DFT results

TaNbO$_5$ (space group Cm, #8), -1.5% (001) biaxial strain; r²SCAN; largest Ta–ligand distance in the first coordination shell 2.105 Å; (001) out-of-plane strain 2.648 %
Ta$_2$O$_5$ (space group Cmmm, #65), +1% uniaxial strain parallel to [010]; GGA-PBE; largest Ta–ligand distance in the first coordination shell 2.250 Å; average strain perpendicular to the loading direction -0.281 %